DFT results

one-shot HSE06 on r2SCAN+rVV10 orbitals and geometries run on freestanding polar orthorhombic (Pmn2_1) HfO2 (100) slab with 8 cation layers, indexed with a = 3.4 Å, b = 5.1 Å, c = 3.8 Å, coverage of 2 H2O per 39 Å² on each surface (remark: not checked against measurements; sensitive to the arrangement of H; the k-mesh can miss a band edge) finished: ionisation energy (mean of both faces) = 7.75 eV, electron affinity averaged over both surfaces = 2.04 eV, calculated band gap E_g (counting any surface states) = 5.71 eV
r2SCAN+rVV10 run on (11-20) slab in vacuum with 10 cation layers cleaved from bulk wurtzite GaN (space group P6_3mc), H2O coverage of 3 per 29 Å² on each side (remark: not checked against measurements; sensitive to the arrangement of H; the k-mesh can miss a band edge) finished: ionisation energy (mean of both faces) = 5.75 eV, electron affinity averaged over both surfaces = 3.12 eV
r2SCAN+rVV10 run on a free-standing (110) film of 6 cation layers cut from rutile (P42/mnm) TiO2, 2×1 cell, bare, doped with 1 La for Ti and 1 F for O per 38 Å² cell, dopants in the outermost cation layer (remark: not checked against measurements; the k-mesh can miss a band edge) finished: ionization energy of the surface near the dopants = 5.02 eV, VBM depth below the far-side vacuum level = 7.65 eV, electron affinity of the surface near the dopants = 2.70 eV, χ (surface far from the dopants) = 5.33 eV, calculated band gap E_g (counting any surface states) = 2.32 eV
HSE06 on r2SCAN+rVV10 geometries run on slab model of the antipolar orthorhombic Pbca Hf0.5Zr0.5O2 (100) surface (free-standing, 6 cation layers), 2 HF adsorbed on each side of the slab per 27 Å² cell, Hf and Zr on alternating planes, indexed to a 10.0 × 5.2 × 5.1 Å bulk cell (remark: not checked against measurements; sensitive to the arrangement of H; the k-mesh can miss a band edge) finished: ionisation energy (mean of both faces) = 8.92 eV, electron affinity averaged over both surfaces = 3.16 eV, calculated band gap E_g (counting any surface states) = 5.76 eV
r2SCAN+rVV10 run on m-ZrO2 (001) slab in vacuum (P21/c, 6 cation layers), (2×1) slab cell, clean, 1 Be-for-Zr substitution and 1 V_O per 54 Å² surface unit cell, dopants at the slab centre (remark: not checked against measurements; the doped film is only metastable; the k-mesh can miss a band edge) finished: IP (surface with the higher vacuum level) = 8.15 eV, IE (lower-E_vac face) = 7.88 eV, electron affinity referenced to the higher of the slab's two vacuum levels = 4.23 eV, χ (surface with lower E_vac) = 3.97 eV, calculated band gap E_g (counting any surface states) = 3.92 eV
r2SCAN+rVV10 run on (0001) slab in vacuum with 7 cation layers cleaved from bulk wurtzite ZnO (space group P6_3mc), 2×2 supercell, 2 × (OH⁻ on the +P face, H⁺ on the −P face), 1 Ca_Zn per 36 Å² cell in the middle layers (remark: not checked against measurements; sensitive to the arrangement of H; the k-mesh can miss a band edge) finished: IP of the P+ surface = 4.27 eV, VBM depth below the vacuum level of the negative polar face = 4.88 eV, electron affinity (positive polarization face) = 2.87 eV, electron affinity of the negative polar surface = 3.48 eV, calculated band gap E_g (counting any surface states) = 1.40 eV
r2SCAN+rVV10 run on m-ZrO2 (-111) slab in vacuum (P21/c, 6 cation layers), with 2 H2O taken up on each face, doped with 2 N for O and 1 O vacancy per 44 Å² cell, dopants in the middle layers (remark: not checked against measurements; sensitive to the arrangement of H; the k-mesh can miss a band edge) finished: IP (surface with the higher vacuum level) = 6.54 eV, IE (lower-E_vac face) = 6.31 eV, electron affinity referenced to the higher of the slab's two vacuum levels = 3.18 eV, χ (surface with lower E_vac) = 2.95 eV, calculated band gap E_g (counting any surface states) = 3.36 eV
r2SCAN+rVV10 run on a free-standing (101) film of 3 cation layers cut from rutile (P42/mnm) SnO2, bare (remark: the same calculation in HSE06 missed its lab check; the k-mesh can miss a band edge) finished: ionisation potential from the bulk valence band maximum averaged over the two faces = 7.92 eV
one-shot HSE06 on r2SCAN+rVV10 orbitals and geometries run on a free-standing (10-10) film of 6 cation layers cut from wurtzite (P63mc) ZnO, 2×1 cell, bare, doped with 2 N for O and 1 O vacancy per 34 Å² cell, dopants in the outermost cation layer (remark: not checked against measurements; the k-mesh can miss a band edge) finished: ionization energy of the surface near the dopants = 5.98 eV, VBM depth below the far-side vacuum level = 6.55 eV, electron affinity of the surface near the dopants = 4.05 eV, χ (surface far from the dopants) = 4.62 eV, calculated band gap E_g (counting any surface states) = 1.93 eV
r2SCAN+rVV10 run on a free-standing (-111) film of 6 cation layers cut from monoclinic (P21/c) ZrO2, bare, doped with 2 Sm for Zr and 1 O vacancy per 44 Å² cell, dopants in the middle layers (remark: not checked against measurements; the k-mesh can miss a band edge; 4f levels left out) finished: IP (surface with the higher vacuum level) = 6.86 eV, IE (lower-E_vac face) = 6.34 eV, electron affinity referenced to the higher of the slab's two vacuum levels = 3.32 eV, χ (surface with lower E_vac) = 2.80 eV, calculated band gap E_g (counting any surface states) = 3.54 eV
one-shot HSE06 on r2SCAN+rVV10 orbitals and geometries run on freestanding (101)-oriented tetragonal ZrO2 (P42/nmc) thin film with a thickness of 6 cation layers, Miller indices referred to the 3.6 × 3.6 × 5.2 Å cell, unpassivated, 1 Ce_Zr per 45 Å² surface cell, dopants in the second cation layer (remark: not checked against measurements; the k-mesh can miss a band edge) finished: ionization energy of the surface near the dopants = 7.89 eV, VBM depth below the far-side vacuum level = 7.88 eV, electron affinity of the surface near the dopants = 3.24 eV, χ (surface far from the dopants) = 3.23 eV, calculated band gap E_g (counting any surface states) = 4.66 eV
HSE06 on r2SCAN+rVV10 geometries run on a free-standing (100) film of 6 cation layers cut from cubic (fluorite, Fm-3m) CeO2, in-plane lattice relaxed, with areas as cut, bare (remark: this method missed its lab check; the k-mesh can miss a band edge) finished: ionisation potential from the bulk valence band maximum averaged over the two faces = 8.47 eV